With SevenNet-0 (machine-learned potential), we obtain for In₉Mn₃Y [C2/m] a formation enthalpy of 0.00 eV/atom.